Simulation summary

| Compound | Symmetry | Case | Functional | Remark | Result |
|---|---|---|---|---|---|
| alpha-Li3BO3 | - | at 300 K | DFT (r2SCAN) | - | lattice thermal conductivity 7.4 W/(m K); κL (isotopically pure) 7.5 W/(m K); phonon thermal conductivity for a grain size of 100 nm 5.4 W/(m K); lattice thermal diffusivity (D_lat) 2.4 mm²/s; constant-volume volumetric heat capacity ρc_v 3.06 MJ/(m³ K); heat-capacity-weighted anharmonic linewidth (% of frequency) 2.6 |
| ScIn(AsO4)2 | No. 119 | at 600 K | DFT (r2SCAN) | - | κ_lat (a axis) 3.3 W/(m K); κ_lat (b axis) 3.3 W/(m K); κL,c 3.9 W/(m K) |
| ordered Sr0.5Ca0.5Se0.5S0.5 | No. 160 | at 300 K | r2SCAN+rVV10 | - | lattice thermal conductivity 7.3 W/(m K); κL (isotopically pure) 7.5 W/(m K); phonon thermal conductivity for a grain size of 100 nm 4.9 W/(m K); lattice thermal diffusivity (D_lat) 5.0 mm²/s; constant-volume volumetric heat capacity ρc_v 1.48 MJ/(m³ K); heat-capacity-weighted anharmonic linewidth (% of frequency) 0.91 |
| YOF | No. 62 | at 300 K | DFT (r2SCAN) | - | κ_lat (a axis) 5.1 W/(m K); κ_lat (b axis) 9.9 W/(m K); κL,c 9.3 W/(m K) |
| BaCrAsO6 | No. 149 | at 600 K | r2SCAN+U | - | κ_lat (a axis) 3.2 W/(m K); κ_lat (b axis) 3.2 W/(m K); κL,c 1.6 W/(m K) |
| TiGe2O6 | No. 15 | at 600 K | DFT (r2SCAN) | - | κ_lat (a axis) 1.5 W/(m K); κ_lat (b axis) 1.5 W/(m K); κL,c 2.4 W/(m K) |
| rubidium cobalt iron sulfide (Rb2CoFeS4) | No. 70 | at 300 K | r2SCAN+rVV10 | These force constants put the top of the spectrum at 394 cm⁻¹, where frozen waves give 440, so the fit is doubtful | κ_lat (a axis) 2.8 W/(m K); κ_lat (b axis) 0.92 W/(m K); κL,c 0.52 W/(m K) |
| magnesium zirconium chloride (MgZrCl6) | No. 163 | at 300 K | r2SCAN+rVV10 | - | κ_lat (a axis) 2.3 W/(m K); κ_lat (b axis) 2.3 W/(m K); κL,c 0.66 W/(m K) |
| NaLuSiO4 | Pnma | at 600 K | DFT (r2SCAN) | - | lattice thermal conductivity 3.1 W/(m K); κL (isotopically pure) 3.1 W/(m K); phonon thermal conductivity for a grain size of 100 nm 2.4 W/(m K); lattice thermal diffusivity (D_lat) 1.0 mm²/s; constant-volume volumetric heat capacity ρc_v 2.95 MJ/(m³ K); heat-capacity-weighted anharmonic linewidth (% of frequency) 3.5 |
| BiNi2BP2O10 | P21/m | at 300 K | r2SCAN+U | - | κ_lat (a axis) 3.5 W/(m K); κ_lat (b axis) 2.4 W/(m K); κL,c 3.5 W/(m K) |
| RuOCl2 | No. 71 | at 600 K | r2SCAN+rVV10 | These force constants put the top of the spectrum at 860 cm⁻¹, where frozen waves give 912, so the fit is doubtful | lattice thermal conductivity 21 W/(m K); κL (isotopically pure) 22 W/(m K); phonon thermal conductivity for a grain size of 100 nm 14 W/(m K); lattice thermal diffusivity (D_lat) 9.6 mm²/s; constant-volume volumetric heat capacity ρc_v 2.16 MJ/(m³ K); heat-capacity-weighted anharmonic linewidth (% of frequency) 1.5 |
| zinc manganese iridium oxide (ZnMnIrO6) | No. 163 | at 300 K | r2SCAN+U | - | lattice thermal conductivity 8.7 W/(m K); κL (isotopically pure) 8.7 W/(m K); phonon thermal conductivity for a grain size of 100 nm 5.2 W/(m K); lattice thermal diffusivity (D_lat) 3.0 mm²/s; constant-volume volumetric heat capacity ρc_v 2.91 MJ/(m³ K); heat-capacity-weighted anharmonic linewidth (% of frequency) 1.5 |
| scandium rhodium oxide (Sc3RhO6) | No. 148 | at 600 K | DFT (r2SCAN) | - | κ_lat (a axis) 7.8 W/(m K); κ_lat (b axis) 7.8 W/(m K); κL,c 7.2 W/(m K) |
| Ca2NiMnO6 | P312 | at 300 K | r2SCAN+U | - | lattice thermal conductivity 17 W/(m K); κL (isotopically pure) 17 W/(m K); phonon thermal conductivity for a grain size of 100 nm 11 W/(m K); lattice thermal diffusivity (D_lat) 6.7 mm²/s; constant-volume volumetric heat capacity ρc_v 2.47 MJ/(m³ K); heat-capacity-weighted anharmonic linewidth (% of frequency) 1.3 |
| hexagonal Gd2O3 | P-3m1 | at 600 K | DFT (r2SCAN) | - | lattice thermal conductivity 2.5 W/(m K); κL (isotopically pure) 2.5 W/(m K); phonon thermal conductivity for a grain size of 100 nm 2.2 W/(m K); lattice thermal diffusivity (D_lat) 0.92 mm²/s; constant-volume volumetric heat capacity ρc_v 2.78 MJ/(m³ K); heat-capacity-weighted anharmonic linewidth (% of frequency) 7.4 |
| barium strontium iodide (Ba2SrI6) | No. 189 | at 300 K | r2SCAN+rVV10 | - | κ_lat (a axis) 0.51 W/(m K); κ_lat (b axis) 0.51 W/(m K); κL,c 0.62 W/(m K) |
| As2O5 | No. 19 | at 600 K | DFT (r2SCAN) | - | κ_lat (a axis) 4.0 W/(m K); κ_lat (b axis) 1.4 W/(m K); κL,c 1.7 W/(m K) |
| alpha-Tb2S3 | - | at 600 K | DFT (r2SCAN) | - | lattice thermal conductivity 1.8 W/(m K); κL (isotopically pure) 1.8 W/(m K); phonon thermal conductivity for a grain size of 100 nm 1.5 W/(m K); lattice thermal diffusivity (D_lat) 0.95 mm²/s; constant-volume volumetric heat capacity ρc_v 1.86 MJ/(m³ K); heat-capacity-weighted anharmonic linewidth (% of frequency) 3.9 |
| barium yttrium indium oxide (BaYInO4) | No. 14 | at 300 K | DFT (r2SCAN) | - | lattice thermal conductivity 3.5 W/(m K); κL (isotopically pure) 3.5 W/(m K); phonon thermal conductivity for a grain size of 100 nm 2.3 W/(m K); lattice thermal diffusivity (D_lat) 1.5 mm²/s; constant-volume volumetric heat capacity ρc_v 2.28 MJ/(m³ K); heat-capacity-weighted anharmonic linewidth (% of frequency) 3.3 |
| ullmannite-type BiIrS | - | at 600 K | DFT (r2SCAN) | - | lattice thermal conductivity 7.4 W/(m K); κL (isotopically pure) 7.5 W/(m K); phonon thermal conductivity for a grain size of 100 nm 4.5 W/(m K); lattice thermal diffusivity (D_lat) 3.6 mm²/s; constant-volume volumetric heat capacity ρc_v 2.06 MJ/(m³ K); heat-capacity-weighted anharmonic linewidth (% of frequency) 0.78 |
| Sr3CaSe4 | Cmmm | at 600 K | r2SCAN+rVV10 | - | κ_lat (a axis) 4.2 W/(m K); κ_lat (b axis) 3.9 W/(m K); κL,c 4.7 W/(m K) |
| magnesium nickel iron oxide (MgNiFe4O8) | No. 12 | at 600 K | r2SCAN+U | - | lattice thermal conductivity 11 W/(m K); κL (isotopically pure) 11 W/(m K); phonon thermal conductivity for a grain size of 100 nm 6.7 W/(m K); lattice thermal diffusivity (D_lat) 3.0 mm²/s; constant-volume volumetric heat capacity ρc_v 3.67 MJ/(m³ K); heat-capacity-weighted anharmonic linewidth (% of frequency) 2.8 |
| MgGa2GeN4 | No. 121 | at 600 K | DFT (r2SCAN) | - | lattice thermal conductivity 38 W/(m K); κL (isotopically pure) 39 W/(m K); phonon thermal conductivity for a grain size of 100 nm 17 W/(m K); lattice thermal diffusivity (D_lat) 12 mm²/s; constant-volume volumetric heat capacity ρc_v 3.23 MJ/(m³ K); heat-capacity-weighted anharmonic linewidth (% of frequency) 0.97 |
| KYP4O12 | No. 15 | at 600 K | DFT (r2SCAN) | - | κ_lat (a axis) 1.1 W/(m K); κ_lat (b axis) 1.1 W/(m K); κL,c 1.0 W/(m K) |
| chalcopyrite CuBSe2 | No. 122 | at 600 K | DFT (r2SCAN) | - | lattice thermal conductivity 3.4 W/(m K); κL (isotopically pure) 3.5 W/(m K); phonon thermal conductivity for a grain size of 100 nm 2.3 W/(m K); lattice thermal diffusivity (D_lat) 1.5 mm²/s; constant-volume volumetric heat capacity ρc_v 2.34 MJ/(m³ K); heat-capacity-weighted anharmonic linewidth (% of frequency) 3.1 |
| Ca2GaSbO6 | No. 14 | at 600 K | DFT (r2SCAN) | - | κ_lat (a axis) 3.5 W/(m K); κ_lat (b axis) 3.4 W/(m K); κL,c 3.7 W/(m K) |
| strontium magnesium copper arsenide (Sr3Mg2Cu2As4) | No. 164 | at 300 K | DFT (r2SCAN) | - | lattice thermal conductivity 4.0 W/(m K); κL (isotopically pure) 4.1 W/(m K); phonon thermal conductivity for a grain size of 100 nm 2.9 W/(m K); lattice thermal diffusivity (D_lat) 2.4 mm²/s; constant-volume volumetric heat capacity ρc_v 1.68 MJ/(m³ K); heat-capacity-weighted anharmonic linewidth (% of frequency) 1.3 |
| strontium calcium arsenide (SrCa2As2) | No. 164 | at 300 K | r2SCAN+rVV10 | - | lattice thermal conductivity 3.7 W/(m K); κL (isotopically pure) 3.7 W/(m K); phonon thermal conductivity for a grain size of 100 nm 2.6 W/(m K); lattice thermal diffusivity (D_lat) 2.8 mm²/s; constant-volume volumetric heat capacity ρc_v 1.31 MJ/(m³ K); heat-capacity-weighted anharmonic linewidth (% of frequency) 1.5 |
| FeU2S5 | C2/c | at 300 K | DFT (r2SCAN) | - | κ_lat (a axis) 2.2 W/(m K); κ_lat (b axis) 2.0 W/(m K); κL,c 2.7 W/(m K) |
| Cs2GeSe4 | No. 12 | at 300 K | r2SCAN+rVV10 | - | lattice thermal conductivity 0.49 W/(m K); κL (isotopically pure) 0.49 W/(m K); phonon thermal conductivity for a grain size of 100 nm 0.42 W/(m K); lattice thermal diffusivity (D_lat) 0.44 mm²/s; constant-volume volumetric heat capacity ρc_v 1.12 MJ/(m³ K); heat-capacity-weighted anharmonic linewidth (% of frequency) 3.7 |
| barium cobalt fluoride (Ba2CoF6) | No. 2 | at 300 K | r2SCAN+U | - | lattice thermal conductivity 1.4 W/(m K); κL (isotopically pure) 1.4 W/(m K); phonon thermal conductivity for a grain size of 100 nm 1.3 W/(m K); lattice thermal diffusivity (D_lat) 0.57 mm²/s; constant-volume volumetric heat capacity ρc_v 2.48 MJ/(m³ K); heat-capacity-weighted anharmonic linewidth (% of frequency) 7.5 |
| Ba3Si4P6 | No. 11 | at 600 K | DFT (r2SCAN) | - | lattice thermal conductivity 0.68 W/(m K); κL (isotopically pure) 0.68 W/(m K); phonon thermal conductivity for a grain size of 100 nm 0.59 W/(m K); lattice thermal diffusivity (D_lat) 0.41 mm²/s; constant-volume volumetric heat capacity ρc_v 1.64 MJ/(m³ K); heat-capacity-weighted anharmonic linewidth (% of frequency) 7.9 |